{"formula": "LaYO3", "sg": "Imma", "xc": "r2SCAN", "bulk over shear modulus": 2.27, "longitudinal sound speed [km/s]": 6.04, "transverse sound speed [km/s]": 3.18, "mean sound speed [km/s]": 3.56, "Debye temperature [K]": 425, "minimum lattice thermal conductivity [W/(m K)]": 1.1}
{"formula": "intermetallic Co4Ga3Sn", "sg": "R-3m", "xc": "r2SCAN", "net moment [μB/atom]": 0.0}
{"formula": "erbium nickel gallium sulfide (Er3NiGaS7)", "sg": "P63", "xc": "r2SCAN", "mean electron mass [m_e]": 6.20}
{"formula": "CaBe2Ge2-type LaIr2Si2", "xc": "r2SCAN", "shear modulus [GPa]": 69.9, "Young's modulus [GPa]": 185, "Poisson ratio": 0.32, "density [g/cm³]": 10.9, "hydrostatic bulk modulus [GPa]": 176, "universal anisotropy index": 0.15}
{"formula": "intermetallic Nb5Mo4Cu", "sg": "P4/mmm", "xc": "r2SCAN", "absorption of a small sphere in water (400 to 700 nm) [μm²/μm³]": 11, "absorption of a small sphere in water (700 to 1350 nm) [μm²/μm³]": 3.6}
{"formula": "SmFeC2", "sg": "Amm2", "xc": "r2SCAN", "plasma frequency [eV]": 0.26, "rms Fermi velocity [×10⁵ m/s]": 1.50, "lowest plasma frequency [eV]": 0.17, "highest plasma frequency [eV]": 0.31, "resistivity times mean free path along best axis [×10⁻¹⁶ Ω m²]": 937}
{"formula": "wurtzite LaN", "sg": "P63mc", "xc": "r2SCAN", "energy above hull [meV/atom]": 26, "cohesive energy [eV/atom]": 5.86, "density [g/cm³]": 5.79, "observed": "LaN (Fm-3m): cohesive energy = 6.26 eV per atom; LaN (cubic, Fm-3m): density = 6.9 g/cm³ (theoretical)"}
{"formula": "francium indium antimonide (Fr3InSb2)", "sg": "Ibam", "xc": "r2SCAN+rVV10", "energy above hull [meV/atom]": 0.0, "density [g/cm³]": 5.91, "formation energy with spin-orbit coupling [eV/atom]": -0.556}
{"formula": "F1 H3 Si1", "sg": "P21/c", "xc": "r2SCAN+rVV10", "electrons per atom (filled shells, Si 3p)": 1.9, "band centre from the valence band top (filled shells, Si 3p) [eV]": -1.76, "electrons per atom (filled shells, H 1s)": 1.1, "band centre from the valence band top (filled shells, H 1s) [eV]": -1.73, "electrons per atom (filled shells, F 2p)": 5.6, "band centre from the valence band top (filled shells, F 2p) [eV]": -3.53}
{"formula": "KNpGeBr6", "sg": "P-31c", "xc": "r2SCAN+U", "mean Bader basin volume (K) [Å³]": 23.4, "mean Bader basin volume (Np) [Å³]": 22.4, "mean Bader basin volume (Ge) [Å³]": 17.9, "mean Bader basin volume (Br) [Å³]": 43.1}
{"formula": "rubidium barium oxide (Rb14Ba2O9)", "sg": "P-3", "xc": "r2SCAN+rVV10", "field gradient Vzz (Ba) [×10²¹ V/m²]": -2.12, "field gradient's asymmetry (Ba)": 0.00, "quadrupole coupling size (Ba) [MHz]": 12.1, "highest NQR line (Ba) [MHz]": 6.06}
{"formula": "HfNb3Al2C2", "sg": "P3m1", "xc": "r2SCAN", "mean interband ε2 from 800 to 2500 nm": 28}